H_i in a-Sn-Zn-O (Sn:Zn = 2:1), mean over sites
functional: HISS
remark: a learned potential made the glass; not checked against measurements; some of its traps are shallow in r2SCAN, and may ionise in a larger cell
energy difference at charge -1 (hydroxyl next to two trapped electrons minus hydride): -0.86 eV